DFT results

* hafnium germanate (R$\bar{3}$m): AM05 average electron effective mass 0.38 m₀
* Sc$_2$GaAlO$_6$ (P$\bar{6}$m2), -3.6% biaxial strain in the (0001) plane: r²SCAN average electron effective mass 0.61 m₀
* GaSBr, sheet, on the lattice of CrSBr: PBEsol average electron effective mass 0.57 m₀
* pyrochlore Y$_2$Mn$_2$O$_7$, +1.5% biaxial strain in the (001) plane: PBEsol average electron effective mass 1.08 m₀
* HfSnO4 (P21/m), -1% biaxial strain in the (010) plane: PBEsol average electron effective mass 0.42 m₀
* WMoSe4 (P-3m1), at 1.5 GPa: rev-vdW-DF2 average electron effective mass 0.53 m₀
* Hf2SnGeO8 (Immm), -1.6% biaxial strain in the (001) plane: PBE average electron effective mass 0.35 m₀
* barium iodide (Pnma): PBEsol average electron effective mass 0.56 m₀
* CdZn3S2Se2 (P3m1): GLLB-SC average electron effective mass 0.14 m₀
* CSiO$_4$ (I$\bar{4}$): PBEsol average electron effective mass 0.56 m₀
* WMo$_3$Se$_4$Te$_4$ (Imm2), +2.25% biaxial strain in the (010) plane: PBE average electron effective mass 0.65 m₀
* HfZr$_3$S$_8$ (Amm2): LAK average electron effective mass 0.28 m₀
* ZrSi$_3$O$_8$ (Fmm2): PBEsol average electron effective mass 0.74 m₀
* BaSrHf2O6 (P4/mmm, No. 123), -0.8% biaxial strain in the (001) plane: PBE average electron effective mass 0.48 m₀
* high tridymite (silicon dioxide), +2.4% biaxial strain in the (0001) plane: PBEsol average electron effective mass 0.57 m₀ [experiment: SiO2 (amorphous): electron mass = 0.5 m_e (film, tunnelling effective mass, thermally grown thin oxide, Fowler-Nordheim tunnelling)]
* Ga$_4$PAs$_3$ (R3m): PBEsol average electron effective mass 0.05 m₀ [experiment: GaP0.25As0.75 (alloy, F-43m): electron mass = 0.15 m_e (5.7e+18 carriers per cm³, 300 K, n-type, reflectivity and Faraday rotation)]